Simulation summary

* BiTeSe (space group C2/m): r2SCAN+rVV10 distance between the nearest bismuth and selenium atoms 2.70 Å, first-neighbor distance r(Te–Te) 2.83 Å